formula & case & functional & remark & bond dissociation energy at 0 K [eV] \\
\hline
the gas-phase dissociation HfMe(OMe) → HfMe + OCH3 & - & PBE0-D3(BJ)//ωB97X-D3(BJ) & not checked against measurements & 4.98 \\
gas-phase dissociation ZnMe(hmds) → ZnMe + hmds & hmds: bis(trimethylsilyl)amido & B2GP-PLYP-D3(BJ)//ωB97X-D3(BJ) & not checked against measurements & 4.18 \\
unimolecular gas-phase decomposition of Hf(OH)$_{2}$ to Hf(OH) + OH & - & B2GP-PLYP-D3(BJ)//ωB97X-D3(BJ) & not checked against measurements & 5.68 \\
gas-phase dissociation HiPr-amd → (CH3)2CHNHC(CH3)NC(CH3)2 + H & parent molecule: N,N'-diisopropylacetamidine & PBE0-D3(BJ)//ωB97X-D3(BJ) & not checked against measurements & 3.48 \\
gas-phase dissociation SiCl3(acac) → SiCl3 + acac & acac: acetylacetonato & PBE0-D3(BJ)//ωB97X-D3(BJ) & not checked against measurements & 3.98 \\
gas-phase dissociation SiMe2F2 → SiMe2F + F & - & r2SCAN-D4//ωB97X-D3(BJ) & not checked against measurements & 6.86 \\
unimolecular decomposition of GeClBr$_{3}$(g) to GeBr$_{3}$(g) and Cl(g) & - & ωB97M-V//ωB97X-D3(BJ) & not checked against measurements & 3.64 \\
gas-phase dissociation Al(EtCp)Me → AlMe + EtCp & - & r2SCAN-D4//ωB97X-D3(BJ) & not checked against measurements & 2.15 \\
gas-phase dissociation ZrCl(NMe2)2 → Zr(NMe2)2 + Cl & - & r2SCAN-D4//ωB97X-D3(BJ) & not checked against measurements; a ground state's spin is unsure & 5.49 \\
unimolecular gas-phase decomposition of CF$_{2}$CFCF$_{2}$ to C$_{2}$F$_{3}$ + CF$_{2}$ & parent molecule: pentafluoroallyl radical & CCSD(T)//ωB97X-D3(BJ) & not checked against measurements & 3.15 \\
gas-phase dissociation AlMe2(NH3) → AlMe(NH3) + CH3 & - & CCSD(T)//ωB97X-D3(BJ) & not checked against measurements & 2.27 \\
gas-phase dissociation CoCp(CO)(PH3) → CoCp(CO) + PH3 & - & ωB97M-V//ωB97X-D3(BJ) & not checked against measurements; the double hybrid and the other functionals disagree & 0.71 \\
the gas-phase dissociation CH2=CMeCOOMe → CH3OCO + CH3CCH2 & parent molecule: methyl methacrylate & PBE0-D3(BJ)//ωB97X-D3(BJ) & not checked against measurements & 4.23 \\
gas-phase dissociation InH2(NMe3) → InH2 + NMe3 & - & PBE0-D3(BJ)//ωB97X-D3(BJ) & not checked against measurements & 0.75 \\
unimolecular gas-phase decomposition of SiCl(NH$_{3}$) to SiCl + NH$_{3}$ & - & ωB97M-V//ωB97X-D3(BJ) & not checked against measurements & 0.83 \\
gas-phase dissociation Hf(tBu)(OMe)3 → Hf(OMe)3 + tBu & - & ωB97M-V//ωB97X-D3(BJ) & not checked against measurements & 2.94 \\
gas-phase dissociation RhCp(NMe3) → RhCp + NMe3 & - & r2SCAN-D4//ωB97X-D3(BJ) & not checked against measurements & 1.30 \\
unimolecular gas-phase decomposition of GeCl$_{2}$(CO) to GeCl$_{2}$ + CO & - & CCSD(T)//ωB97X-D3(BJ) & not checked against measurements & 0.10 \\
bond scission in a free Ru(OH) molecule yielding Ru and OH & - & CCSD(T)//ωB97X-D3(BJ) & not checked against measurements; an atom's spin-orbit lowering may be too small & 3.26 \\
reaction B$_{2}$Br$_{4}$(g) → 2 BBr$_{2}$(g) & parent molecule: diboron tetrabromide & PBE0-D3(BJ)//ωB97X-D3(BJ) & not checked against measurements & 4.21 \\
unimolecular decomposition of SiFClI$_{2}$(g) to SiClI$_{2}$(g) and F(g) & - & B2GP-PLYP-D3(BJ)//ωB97X-D3(BJ) & not checked against measurements & 6.20 \\
unimolecular decomposition of Si$_{3}$H$_{8}$(g) to SiH(SiH$_{3}$)$_{2}$(g) and H(g) & - & B2GP-PLYP-D3(BJ)//ωB97X-D3(BJ) & not checked against measurements & 3.57 \\
the gas-phase dissociation InEt2Cl → InEtCl + C2H5 & - & PBE0-D3(BJ)//ωB97X-D3(BJ) & not checked against measurements & 2.24 \\
gas-phase dissociation SiMe2(NC4H8) → SiMe2 + NC4H8 & ligand: pyrrolidino & ωB97M-V//ωB97X-D3(BJ) & not checked against measurements & 2.74 \\
unimolecular decomposition of WCl$_{4}$(OH)(g) to WCl$_{3}$(OH)(g) and Cl(g) & - & PBE0-D3(BJ)//ωB97X-D3(BJ) & not checked against measurements & 3.21 \\
gas-phase dissociation CMe2 → CMe + CH3 & - & B2GP-PLYP-D3(BJ)//ωB97X-D3(BJ) & not checked against measurements; a ground state's spin is unsure & 3.43 \\
gas-phase dissociation P(OEt) → P + OEt & - & CCSD(T)//ωB97X-D3(BJ) & not checked against measurements; a structure keeps a stray imaginary mode & 3.21 \\
gas-phase dissociation ZnMe(NSi2H6) → ZnMe + NSi2H6 & - & r2SCAN-D4//ωB97X-D3(BJ) & not checked against measurements & 3.87 \\
gas-phase dissociation Zr(NHMe)4 → Zr(NHMe)3 + NHMe & - & B2GP-PLYP-D3(BJ)//ωB97X-D3(BJ) & not checked against measurements & 3.98 \\
gas-phase dissociation B(iPr)Cl2 → BCl2 + iPr & - & B2GP-PLYP-D3(BJ)//ωB97X-D3(BJ) & not checked against measurements & 4.15 \\
gas-phase dissociation CH2=CMeCOOMe → CH3C(CH2)C(O)OCH2 + H & parent molecule: methyl methacrylate & CCSD(T)//ωB97X-D3(BJ) & not checked against measurements; a structure keeps a stray imaginary mode & 4.21 \\
unimolecular decomposition of GeClBr$_{2}$(g) to GeBr$_{2}$(g) and Cl(g) & - & r2SCAN-D4//ωB97X-D3(BJ) & not checked against measurements & 2.21 \\